First-principles data

## PtCo$_{2}$Si$_{2}$(100) surface (space group P4/mbm, No. 127), film thickness 13.2 Å
LDA results
remark: doubtful: a missing or small moment may come from starting with too little spin, or none
density of states N(E) averaged over approximately E$_{F}$ ± 0.2 eV: 0.739 states/eV per atom